First-principles data

AlEt3 adsorbed on bare Ge(100), with buckled dimers (p(2×2)) (coverage 0.78 per nm², intact) was studied in r2SCAN+rVV10 (remark: at best metastable, as a reacted form is lower in r2SCAN+rVV10), where its shortest bond from adsorbate Al to surface Ge equals 2.62 Å, its largest change in Al-C bond length on adsorption equals 0.053 Å, its largest change in C-H bond length on adsorption equals 0.050 Å and its largest change in C-C bond length on adsorption equals -0.032 Å.